DFT results

Y2ZnAl2 (Immm)
functional: r2SCAN
atomic volume: 22 Å^3/atom

Pr2CaB10O19 (C2)
functional: r2SCAN
atomic volume: 10 Å^3/atom

C15H13Br2CoN5S (P-1)
functional: r2SCAN+rVV10
atomic volume: 12 Å^3/atom

Mg2Sr3 (P4/mbm)
functional: r2SCAN
atomic volume: 43 Å^3/atom